Calculated properties

perovskite BaTiO3 with 2 K at Ba sites and 2 Ta at Ti sites among 8 formula units, one special quasirandom structure, stress-free, monoclinic Cm
functional: r²SCAN+rVV10
remark: not checked against measurements
mean bond distance around K: 2.846 Å
length of the shortest bond to any potassium atom: 2.807 Å
K effective coordination number: 12.0
largest deviation of K from its ideal lattice site: 0.07 Å
mean bond distance around Ba: 2.824 Å
length of the shortest bond to any barium atom: 2.715 Å

rutile TiO2 (P42/mnm), vanadium (V, which isn't a vacancy) on Ti's site, charge 0, spin 1/2, about C2v symmetry, nucleus: O with 2 Ti at 1.89 Å and 1 V at 2.16 Å, 2.16 Å from the atom with the most spin
functional: r²SCAN on HSE06 geometries
remark: its structure isn't quite that of the measured centre; in a test radical the isotropic part was over 25% off the all-electron value
isotropic ¹⁷O HFCC: 0.75 MHz
uniaxial hyperfine constant b of the oxygen-17 nucleus (A∥ = a + 2b): -0.24 MHz

amorphous InGaZnO_x (In/Ga/Zn molar ratio 5/1/6), Zn atom (bonded to 4 O; 3.89 Å from the defect) at an O vacancy (charge +2; the missing O was bonded to 4 Zn; nearest metals Zn at 2.5 Å, Zn at 2.6 Å, Zn at 2.6 Å, Zn at 2.9 Å and Zn at 3.0 Å)
functional: r2SCAN
remark: such values missed their lab check; a learned potential made the glass
⁶⁷Zn quadrupolar coupling constant C_Q: 24.6 MHz
quadrupolar asymmetry: 0.83

wurtzite OZn, Ru-on-Zn substitution, net spin moment: 0 μB for charge +2, 1 μB for charge +1, metastable defect configuration for charge +1
functional: HSE06 + one-dimensional multiphonon theory
remark: a lower electronic state was found; from an extrapolated curve; other routes probably dominate; such values missed their lab check badly, and real capture can be far faster
electron capture cross-section σn at room temperature via direct multiphonon emission, defect charge q = +2 before capture: 2.6e-15 cm²
electron capture cross-section σn at 150 K via direct multiphonon emission, defect charge q = +2 before capture: 3.6e-15 cm²
electron capture cross-section σn at 450 K via direct multiphonon emission, defect charge q = +2 before capture: 2e-15 cm²
direct multiphonon rate coefficient for electron capture at room temperature into the defect with initial charge q = +2: 6e-08 cm³/s
apparent activation energy for thermally activated electron capture, from σn(T) near 300 K, capture at charge +2: -0.01 eV

•Ga≡N3 defect near the HfO2/GaN(0001) interface, 0.7 Å into the GaN from interface 1, the Ga face, (0001), of GaN against HfO2, total charge 0, reaction: Ga-H → bare Ga + H on a nearby anion
functional: r²SCAN + harmonic transition-state theory
remark: one path at one site in one model; only H's modes are counted; no tunnelling; not checked against measurements
forward H/D kinetic isotope effect at 125 °C: 2.0
forward H/D kinetic isotope effect at 400 °C: 1.7

reconstructed amorphous SiO2 with F, one impact of a neutral 50 eV Ar atom, θ = 0°, impact point 0.1 Å from the uppermost Si atom, impact parameter 0.89 Å to an F at +0.8 Å and 0.10 Å to an Si at −0.4 Å relative to the top, Ts = 0 K
functional: r²SCAN molecular dynamics
remark: one trajectory, not a mean; a learned potential made the glass
max. Ar depth relative to the highest host atom (positive below, negative above): -0.66 Å
smallest projectile–F internuclear distance during the collision: 1.50 Å
smallest projectile–O internuclear distance during the collision: 1.78 Å
smallest projectile–Si internuclear distance during the collision: 1.54 Å
max. recoil KE of any O slab atom: 7.33 eV
max. recoil KE of any Si slab atom: 6.84 eV

amorphous In-Ga-Zn oxide (In:Ga:Zn = 3:1:1), O atom (bonded to 3 In and 1 Zn; 2.38 Å from the defect) at an O vacancy (charge +2; the missing O was bonded to 2 In and 1 Ga; nearest metals Ga at 1.7 Å, In at 2.1 Å, In at 2.3 Å, In at 3.2 Å and Ga at 3.3 Å)
functional: r2SCAN
remark: not checked against measurements; a learned potential made the glass; without the cell's charged background, about 0.2 eV higher per unit of positive charge; with the core hole its sign may differ
initial-state O 1s core-level shift (CLS) from the mean O binding energy in the defect-free film: 0.71 eV
initial-state O 1s core-level binding energy shift relative to the same atom in the defect-free structure: 0.46 eV

zinc blende AsGa (F-43m, cubic), As vacancy paired with a Zn-on-Ga substitution, overall spin moment 1 μB when the defect charge is -1, 0 μB when it is -2
functional: HISS
remark: one charge is never the lowest (negative U); one vibration describes it poorly; such values missed their lab check
electron–phonon coupling strength (Huang–Rhys factor) in charge state -1, from the geometry of charge state -2: 55
accepting-mode phonon energy ħΩ for charge state -1, along the -1/-2 configuration coordinate: 11 meV
electron–phonon coupling strength (Huang–Rhys factor) in charge state -2, from the geometry of charge state -1: 41
accepting-mode phonon energy ħΩ for charge state -2, along the -1/-2 configuration coordinate: 14 meV
emission FWHM at 0 K for hole capture in charge state -2: 0.13 eV

SiH3SiH2SiH2 adsorbed on a silicon-terminated CoSi2(111) slab precovered with 9.0 chlorine atoms per nm², slab area 1.12 × 10⁻¹⁴ cm² per cell
functional: r²SCAN+rVV10//rev-vdW-DF2
remark: the same calculation in rev-vdW-DF2 missed its lab check on clean surfaces; the surface itself rearranges; the layer rearranges into a higher form than its reference, and a lower one may exist; may include a further rebuilding of the surface
formation energy w.r.t. SiH4(g) + H2(g): 0.61 eV

wurtzite GaN, N interstitial paired with a Sc-on-Ga substitution, charge +2, spin 1/2, about Cs symmetry, nucleus: Sc with 6 N at 2.02 to 2.40 Å, part of the defect, 2.36 Å from the atom with the most spin
functional: DD-PBE0 on HSE06 geometries
remark: transition-metal guests' couplings missed their lab check
a_iso(⁴⁵Sc): -14.3 MHz
b(⁴⁵Sc) (where A∥ = a + 2b): 1.34 MHz

amorphous In-Ga oxide (In:Ga = 1:2), O atom (bonded to 3 Ga; 2.72 Å from the defect) at interstitial H (charge -1; as H on metal; nearest metals Ga at 1.7 Å, In at 1.9 Å, Ga at 3.1 Å, Ga at 3.2 Å and In at 3.2 Å)
functional: HSE06 on r²SCAN geometries
remark: such values missed their lab check; a learned potential made the glass; usually not the lowest form at this charge; includes a lasting rearrangement of the glass
¹⁷O quadrupole coupling constant (C_Q): 5.50 MHz

(0001) face of bare cobalt, ordered monolayer of the thiol C12H10S (R-SH → RS* + ½ H2, R = biphenyl-4-yl), packing density 4.76 molecules/nm², 2 per supercell
functional: optB88-vdW on rev-vdW-DF2 geometries
remark: this kind of calculation missed its lab check; such changes were mostly too negative; noisy by about 0.05 eV
work function change upon coating: -1.77 eV

amorphous InGaZnO_x (In/Ga/Zn molar ratio 2/1/2), O atom (bonded to 2 Ga and 1 Zn; 2.50 Å from the defect) at interstitial H (charge +1; as a hydroxyl; nearest metals Ga at 2.5 Å, Ga at 2.5 Å, Zn at 2.6 Å, In at 2.7 Å and In at 2.7 Å)
functional: r2SCAN
remark: such values missed their lab check; a learned potential made the glass; includes a lasting rearrangement of the glass
¹⁷O quadrupole coupling constant (C_Q): 5.20 MHz
quadrupolar asymmetry: 0.65

single Zn atom on freestanding 1H-phase MoTe2 monolayer with two Te vacancies on opposite faces at nearest sites
functional: r²SCAN+rVV10
remark: not checked against measurements; the path didn't fully converge; may not be converged; a trap on the path costs more to leave; assumes that the spin changes freely; leaving the opening costs more
cross-layer diffusion barrier starting at the landing site: 0.52 eV

Al in place of an interfacial Sc atom in the Al3Sc(111)/Ru(0001) coincidence cell, 1 antisite per 0.87 nm², 3:13 surface-cell coincidence, twist 16.1°, Ru strain 2.7% and 2.7%
functional: r2SCAN
remark: not checked against measurements; an idealized interface, with no sites tried inside the Ru; the conductor would break within itself first
free-surface segregation energy from a substitutional site in bulk Al3Sc (negative if bound) (antisite atom on the Ru fracture surface): -0.86 eV

clean (111) surface of copper, C atom (in C8H13Pt; bonded to 3 H and Pt; one of 2 alike) of the adsorbed product of the step Pt(MeCp)Me3 → Pt(MeCp)Me2* + Me*, areal coverage of 1.14 per square nanometer
functional: RPBE ΔSCF on r²SCAN+rVV10 geometries
remark: not checked against measurements; the product may have lower forms
C 1s BE shift (adsorbate-free surface WF added, ref. C bonded to 3 H and Pt in MeCpPtMe3 gas): -0.73 eV